Simulation summary

At the HSE level, NiSn2 [No. 225] shows a calculated band gap of 0.00 eV.
At the GGA-PBEsol level, Ti4C2GeZn [No. 187] shows a calculated band gap of 0.00 eV.
According to GGA-PBEsol, Zr4SiC2P [No. 187] has a calculated band gap of 0.00 eV.
According to HSE, Ga3AlPAs3 [Amm2] (+1.5% biaxial strain in the (001) plane, other dimensions held) has a calculated band gap of 1.49 eV.